Computed values

Crystal; System; Theory; Remark; IR intensity per cell with the field normal to the surface [km/mol]
germanium (001) (clean, 2x1 reconstruction); band of the bend of GeH bonded to three Ge (2 modes per cell) at the reacting site after the step GeH4(g) → GeH3* + H* (at the two atoms of one dimer (bare Ge and bare Ge)), supercell cross-section 2.6 nm²; rev-vdW-DF2; "not checked against measurements; the product may have lower forms"; 0.2